Calculations on tetragonal Cl4ORbTa [#75] with PBEsol, for one domain at 0 K yield an absolute c-axis piezoelectric strain coefficient d33 of 33.4 pC/N.

With PBEsol, for one domain at 0 K, we obtain for wurtzite LiF [P63mc] an absolute c-axis piezoelectric strain coefficient d33 of 31.2 pC/N.

With r²SCAN, for one domain at 0 K, we obtain for orthorhombic B2NbO6Rb [#31] an absolute c-axis piezoelectric strain coefficient d33 of 2.0 pC/N.

With r²SCAN, for one domain at 0 K, we obtain for tetragonal Ca2H5Ir [#107] an absolute c-axis piezoelectric strain coefficient d33 of 2.4 pC/N.

With a symmetry test for piezoelectricity, we obtain for rhombohedral CaF6Rb2Sn [#148] an absolute c-axis piezoelectric strain coefficient d33 of 0.0 pC/N, a maximum thickness-extensional electromechanical coupling k_t² of 0.0 %, a maximum longitudinal piezoelectric coefficient d33 of 0.0 pC/N, a maximum longitudinal piezoelectric stress coefficient of 0.00 C m⁻², a maximum e31,f of 0.00 C m⁻² and a piezoelectric voltage coefficient g33 along the direction of its maximum of 0 mV m/N.

With r²SCAN, for one domain at 0 K, we obtain for huntite-type B4Ga3HoO12 an absolute c-axis piezoelectric strain coefficient d33 of 0.0 pC/N.

Calculations on orthorhombic lithium thioantimonate [#31] with r²SCAN, for one domain at 0 K yield an absolute c-axis piezoelectric strain coefficient d33 of 7.3 pC/N.

Calculations on orthorhombic Bi3Br2LiO4 [#38] with r²SCAN, for one domain at 0 K yield an absolute c-axis piezoelectric strain coefficient d33 of 11.1 pC/N.

With r²SCAN, for one domain at 0 K, we obtain for rhombohedral GeO7Zr3 [#160] an absolute c-axis piezoelectric strain coefficient d33 of 2.7 pC/N.

Calculations on orthorhombic AgBr2Na [#59] with a symmetry test for piezoelectricity yield an absolute c-axis piezoelectric strain coefficient d33 of 0.0 pC/N, a maximum thickness-extensional electromechanical coupling k_t² of 0.0 %, a maximum longitudinal piezoelectric coefficient d33 of 0.0 pC/N, a maximum longitudinal piezoelectric stress coefficient of 0.00 C m⁻², a piezoelectric voltage coefficient g33 along the direction of its maximum of 0 mV m/N and a hydrostatic piezoelectric charge coefficient of 0.0 pC/N.

With r²SCAN, for one domain at 0 K, we obtain for cubic zirconium oxysulfide an absolute c-axis piezoelectric strain coefficient d33 of 0.0 pC/N.

With PBEsol, for one domain at 0 K, we obtain for orthorhombic Cl4Li2Mg [#36] an absolute c-axis piezoelectric strain coefficient d33 of 27.0 pC/N.

With r²SCAN+rVV10, for one domain at 0 K, we obtain for LiAlS2 [Pna21] an absolute c-axis piezoelectric strain coefficient d33 of 6.1 pC/N.

With r²SCAN, for one domain at 0 K, we obtain for orthorhombic ordered In0.5Ga0.5N [#33] an absolute c-axis piezoelectric strain coefficient d33 of 5.0 pC/N.

Calculations on monoclinic CsNbO6W [#9] with r²SCAN, for one domain at 0 K yield an absolute c-axis piezoelectric strain coefficient d33 of 24.2 pC/N.

With r²SCAN, for one domain at 0 K, we obtain for hexagonal BDy3O9W [#173] an absolute c-axis piezoelectric strain coefficient d33 of 1.2 pC/N.